DFT results

InAlP2 (P-4m2) with Be on 3.12% of the Al sites (3.4×10²⁰ cm⁻³), ordered alloy, periodic array of neutral dopants, at the undoped r2SCAN lattice, no spin-orbit coupling / TASK on r²SCAN geometries (remark: the same calculation in HSE06 missed its lab check) / optical effective mass (undoped host with as many holes in jellium) 0.581 m_e / unscreened plasma energy (undoped host with as many holes in jellium) 0.898 eV
substitutionally S-doped InAlP<sub>2</sub> (P-4m2, 3.12% of P sites, 6.8×10²⁰ cm⁻³), ordered alloy, periodic array of neutral dopants, at the undoped r2SCAN lattice, no spin-orbit coupling / HSE06 on r²SCAN geometries (remark: this method missed its lab check; the sampled k-points may miss some valleys) / optical effective mass (undoped host with as many electrons in jellium) 0.415 m_e / unscreened plasma energy (undoped host with as many electrons in jellium) 1.50 eV
BN in the cubic F-43m structure with 6.25% of the B atoms replaced by Si (5.3×10²¹ cm⁻³), periodic array of neutral dopants, at the undoped r2SCAN lattice, no spin-orbit coupling / r2SCAN (remark: the same calculation in HSE06 missed its lab check) / optical effective mass (undoped host with as many electrons in rigid bands) 0.481 m_e / unscreened plasma energy (undoped host with as many electrons in rigid bands) 3.90 eV
Sb-substituted 2H-MoSe<sub>2</sub> (P63/mmc, 1% of Se replaced, N_Sb = 3.2×10²⁰ cm⁻³), bulk layered crystal, periodic array of neutral dopants, at the undoped r2SCAN+rVV10 lattice, no spin-orbit coupling / TASK on r²SCAN+rVV10 geometries (remark: the same calculation in HSE06 missed its lab check) / optical effective mass (undoped host with as many holes in rigid bands) 0.909 m_e / unscreened plasma energy (undoped host with as many holes in rigid bands) 0.700 eV
Se-substituted BP (F-43m, P-site dopant fraction 3.12%, dopant concentration 1.3×10²¹ cm⁻³), periodic array of neutral dopants, at the undoped r2SCAN lattice, no spin-orbit coupling / TASK on r²SCAN geometries (remark: the same calculation in HSE06 missed its lab check) / optical effective mass (undoped host with as many electrons in rigid bands) 0.387 m_e / unscreened plasma energy (undoped host with as many electrons in rigid bands) 2.19 eV
BN in the cubic F-43m structure with 3.12% of the N atoms replaced by C (2.7×10²¹ cm⁻³), periodic array of neutral dopants, at the undoped r2SCAN lattice, site symmetry -43m, no spin-orbit coupling / TASK on r²SCAN geometries (remark: the same calculation in HSE06 missed its lab check; another form is close in energy, and other methods may prefer it) / optical effective mass (undoped host with as many holes in rigid bands) 0.693 m_e / unscreened plasma energy (undoped host with as many holes in rigid bands) 2.30 eV
AlSb (F-43m) with Mg on 6.25% of the Al sites (1.1×10²¹ cm⁻³), periodic array of neutral dopants, at the undoped r2SCAN+rVV10 lattice, no spin-orbit coupling / LAK on r²SCAN geometries (remark: the same calculation in HSE06 missed its lab check) / optical effective mass (undoped host with as many holes in rigid bands) 0.446 m_e / unscreened plasma energy (undoped host with as many holes in rigid bands) 1.82 eV
Te-substituted BAs (F-43m, As-site dopant fraction 6.25%, dopant concentration 2.3×10²¹ cm⁻³), periodic array of neutral dopants, at the undoped r2SCAN lattice, no spin-orbit coupling / TASK on r²SCAN geometries (remark: the same calculation in HSE06 missed its lab check) / optical effective mass (undoped host with as many electrons in rigid bands) 0.388 m_e / unscreened plasma energy (undoped host with as many electrons in rigid bands) 2.85 eV